First-principles data

BEEF-vdW gives cubic Ge1 Hf1 Ir1 Li1 (F-43m) a lowest optical phonon frequency at Γ (imaginary shown as negative) of 158.1 cm-1. HSE06 gives monoclinic Al2 Ga1 N3 Zr6 (C2/m) a mean density of states in a window of roughly ±0.4 eV centred on E_F of 0.298 states/eV per atom, a Hill shear modulus of 91.46 GPa, a polycrystalline Young's modulus (Hill) of 228.3 GPa, a Γ-point frequency of the computational cell's topmost phonon branch of 532.5 cm-1, a formation energy referenced to the R-3m phases of Zr₂GaN and Zr₂AlN of 2.603 meV per atom and a polycrystalline Poisson's ratio ν (Hill average) of 0.248. r2SCAN+rVV10 predicts that B19 TiPd ((100) plane strained biaxially by +1.2%) has a mean density of states in a window of roughly ±0.2 eV centred on E_F of 1.036 states/eV per atom and an average band velocity magnitude at E_F of 3.141 10⁵ m/s. PBEsol predicts that trigonal H1 Mg1 P1 Ra1 (P3m1) ((0001) plane strained biaxially by +0.5%) has an energy relative to the unstrained structure of 0.344 meV per atom and an average in-plane stress (tensile positive) of 0.534 GPa. SevenNet-l3i5 (machine-learned potential) predicts that tetragonal Ag1 Ga2 Li1 S4 (I-42m) ((001) plane strained biaxially by +2.4%) has a lowest optical phonon frequency at Γ (imaginary shown as negative) of 62.97 cm-1. PET-OMat-S (machine-learned potential) gives trigonal Cd1 Pb1 S1 Se1 (P3m1) (fixed CdHgSSe cell) a lowest optical phonon frequency at Γ (imaginary shown as negative) of -33.79 cm-1. r2SCAN predicts that trigonal Mg2 O4 Si1 (P-3m1) (+1.2% [1-100] uniaxial strain) has an a of 5.985 angstrom, a cell length c of 4.771 angstrom, a mass per unit volume of 3.183 g/cc, an average nearest-neighbor distance of 1.768 angstrom, a shortest O–X distance (X in the first shell) of 1.615 angstrom and a longest O bond length in the first coordination shell of 1.655 angstrom. As measured, unstrained Mg2 O4 Si1 (olivine, Pnma) has a density of 3.22 g/cm³. PBEsol+DMFT predicts that tetragonal ordered Nb₀.₂₅Ta₀.₇₅ (P4₂/mmc) has a maximum long-time d-shell magnetic moment in the paramagnetic phase of 0.094 μ_B, a maximum equal-time d-shell moment of 1.732 μ_B and a quasiparticle mass enhancement of 1.025. vdW-DF-cx predicts that tetragonal Cd1 Ga4 In1 (I-4m2) has a V/N of 21.2 Å^3/atom. PBEsol gives ZrRhAl2 (Cmcm) a lowest optical phonon frequency at Γ (imaginary shown as negative) of 120.0 cm-1, an electron-phonon coupling strength λ of 0.525 and an electron mean free path at 300 K of 4.298 nm. r2SCAN gives trigonal Ba3 O2 P2 Se6 (P-3m1) (+1.5% (0001) biaxial strain, out-of-plane dimension fixed) (remark: without LO-TO splitting) a highest optical phonon frequency at Γ of 1082 cm-1. PET-OMAD-S (machine-learned potential) gives rhombohedral ordered BeZnS₁.₂₅Se₀.₇₅ (R3m) a bulk modulus B of 77 GPa. LDA gives Nb6WZn (I4/mmm) a calculated band gap of 0.00 eV. LDA predicts that SrCaNCl (R-3m) has a conduction-band effective mass of 0.55 mₑ. r2SCAN-L gives monoclinic Ge1 Se2 Sr1 (Cm) a V/N of 28.7 Å^3/atom. PBEsol gives cubic Co3 Ni1 Ru4 (Im-3m) a V/N of 12.0 Å^3/atom.